Simulation summary

Y substituting for Hf (next to 3 Se and 3 Te) in Hf2ZrSeTe5 [P3m1] (12.5% Y) was studied in vdW-DF3-opt1, where its mean density of states in a window of roughly ±0.4 eV centred on E_F equals 0.247 states/eV per atom.

Mo3Ni [Pm-3n] was studied in DFT (LDA), where its mean density of states in a window of roughly ±0.4 eV centred on E_F equals 1.089 states/eV per atom.

Hf6PtIn2 [P-62m] was studied in OFR2, where its mean density of states in a window of roughly ±0.4 eV centred on E_F equals 0.916 states/eV per atom.

Within DFT-PBEsol, a neutral strontium vacancy defect in SrMgRh4 [F-43m] (24-atom supercell) is found to have a mean density of states in a window of roughly ±0.4 eV centred on E_F of 1.188 states/eV per atom.

Molybdenum substituting for silicon in Hf3Si2 [P4/mbm] (1/12 substitution) was studied in AM05, where its mean density of states in a window of roughly ±0.4 eV centred on E_F equals 0.675 states/eV per atom.

Within AM05, Ti5TaSb2 [P-4m2] is found to have a mean density of states in a window of roughly ±0.4 eV centred on E_F of 1.389 states/eV per atom.

A neutral europium vacancy defect in EuHg [Pm-3m] (32-atom supercell) was studied in DFT-PBEsol (remark: doubtful), where its mean density of states in a window of roughly ±0.4 eV centred on E_F equals 3.074 states/eV per atom.

Within HSE06+D3(BJ), tin substituting for platinum in PtTe [R-3m] (doped with 12.5% tin) is found to have a mean density of states in a window of roughly ±0.4 eV centred on E_F of 0.382 states/eV per atom.

Ca6NiSb2 [P-62m] was studied in DFT-HSE06, where its mean density of states in a window of roughly ±0.4 eV centred on E_F equals 0.485 states/eV per atom.

Within rev-vdW-DF2, NbPt2Se3Te3 [Cm] is found to have a mean density of states in a window of roughly ±0.4 eV centred on E_F of 0.557 states/eV per atom.

Within HISS, hafnium substituting for niobium (15-fold site) in Nb5AlSn2 [C2/c] (1/20 substitution) (remark: doubtful: the cells may differ in a second way, such as a distortion that only some of them made, so their differences needn't come from the stated change) is found to have a mean density of states in a window of roughly ±0.4 eV centred on E_F of 0.407 states/eV per atom.

Fe2Co5Ni5 [C2/m] was studied in DFT-PBEsol, where its mean density of states in a window of roughly ±0.4 eV centred on E_F equals 1.054 states/eV per atom, its spin polarization ratio near the Fermi energy equals -56.37 % and its maximum site-projected spin moment equals 2.665 Bohr magnetons.

Manganese substituting for zirconium in Zr4Co7Ge6 [Im-3m] (doped with 12.5% manganese) was studied in DFT-r2SCAN (remark: doubtful: the cells may be in different spin or electronic states, so their differences needn't come from the stated change), where its mean density of states in a window of roughly ±0.4 eV centred on E_F equals 0.460 states/eV per atom and its total spin moment per cell equals 16.95 Bohr magnetons.

Rhenium substituting for niobium in Cr3Si-type Nb3Si (1/24 substitution) was studied in DFT-HSE06 (remark: doubtful: the cell isn't fully relaxed), where its mean density of states in a window of roughly ±0.4 eV centred on E_F equals 0.780 states/eV per atom.

Within MGGAC, V [Im-3m] is found to have a mean density of states in a window of roughly ±0.4 eV centred on E_F of 1.583 states/eV per atom.

Within DFT-PBEsol, SrAl [Cmcm] is found to have a mean density of states in a window of roughly ±0.4 eV centred on E_F of 0.748 states/eV per atom.

Within vdW-DF-C09, gallium substituting for platinum (site 7 of 7) in Pt7NiSi8 [Pm] (1/14 substitution) is found to have a mean density of states in a window of roughly ±0.4 eV centred on E_F of 0.310 states/eV per atom.

A neutral copper vacancy defect in Zr2Pd2Cu2GaAl [P-4m2] (32-atom supercell) was studied in r2SCAN+D3(BJ), where its mean density of states in a window of roughly ±0.4 eV centred on E_F equals 0.431 states/eV per atom.

Within OFR2, Ti6Mo2SiC3 [C2] is found to have a mean density of states in a window of roughly ±0.4 eV centred on E_F of 0.622 states/eV per atom.

Within DFT (LDA), nickel substituting for silicon in Ir2Si [Pnma] (1/8 substitution) is found to have a mean density of states in a window of roughly ±0.4 eV centred on E_F of 0.610 states/eV per atom.

Zinc substituting for gallium (site 3 of 7) in Mg3Ga13 [Amm2] (1/26 substitution) was studied in r2SCAN+rVV10, where its mean density of states in a window of roughly ±0.4 eV centred on E_F equals 0.336 states/eV per atom.

Zr2VSi2 [P4/mbm] was studied in DFT-r2SCAN, where its mean density of states in a window of roughly ±0.4 eV centred on E_F equals 0.623 states/eV per atom.

Ba4SbS2 [P2_1/m] was studied in BEEF-vdW, where its mean density of states in a window of roughly ±0.4 eV centred on E_F equals 0.565 states/eV per atom.

Pu2SbP [P4/mmm] was studied in optB88-vdW, where its mean density of states in a window of roughly ±0.4 eV centred on E_F equals 2.778 states/eV per atom, its spin polarization ratio near the Fermi energy equals 96.29 % and its maximum site-projected spin moment equals 4.957 Bohr magnetons.

Within DFT-PBEsol, a neutral yttrium-on-tin antisite defect in La2YSn [P4/mmm] (32-atom supercell) is found to have a mean density of states in a window of roughly ±0.4 eV centred on E_F of 1.208 states/eV per atom.

A neutral iridium interstitial in Mg2IrSi2 [P4/mbm] (40-atom supercell) was studied in HSE12s, where its mean density of states in a window of roughly ±0.4 eV centred on E_F equals 0.162 states/eV per atom.

Pb substituting for Mn in MnCo2Al [Fm-3m] (12.5% Pb) was studied in SOGGA, where its mean density of states in a window of roughly ±0.4 eV centred on E_F equals 0.637 states/eV per atom, its spin polarization ratio near the Fermi energy equals 61.30 %, its total spin moment per cell equals 29.06 Bohr magnetons and its maximum site-projected spin moment equals 2.759 Bohr magnetons.

Ag2Au6Ga2Sb [Cm] was studied in DFT (LDA), where its mean density of states in a window of roughly ±0.4 eV centred on E_F equals 0.301 states/eV per atom.

Within DFT-PBEsol, a neutral germanium vacancy defect (next to 5 Ge, 3 Nb and 2 Ta) in TaNbGe4 [C2/m] (48-atom supercell) is found to have a mean density of states in a window of roughly ±0.4 eV centred on E_F of 0.392 states/eV per atom.

Lu substituting for Ir in IrGe4 [P3121] (1 in 6) was studied in r2SCAN+SOC, where its mean density of states in a window of roughly ±0.4 eV centred on E_F equals 0.279 states/eV per atom.

Iron substituting for iridium in IrAg2Zn5 [C2/m] (1/4 substitution) was studied in HISS, where its mean density of states in a window of roughly ±0.4 eV centred on E_F equals 0.227 states/eV per atom, its spin polarization ratio near the Fermi energy equals 4.81 % and its maximum site-projected spin moment equals 2.983 Bohr magnetons.

Within DFT-PBEsol, selenium substituting for phosphorus in BaScP2O8 [P-3m1] (1/6 substitution) is found to have a mean density of states in a window of roughly ±0.4 eV centred on E_F of 0.575 states/eV per atom.